Computed values

BaCu9Sn4 intermetallic (space group I4/mcm), (001) facet | RPBE | adsorption energy of whole CO2 in RPBE: -0.14 eV